Calculated properties

Ca₄Cl₅F₃ (P-43m) by PET-MAD-S 1.6 (machine-learned potential) (remark: doubtful: the cell and its end members may not have kept one structure) -> excess enthalpy over a mechanical mixture of Fm-3m CaF₂ and Fm-3m CaCl₂ 184.6 meV/atom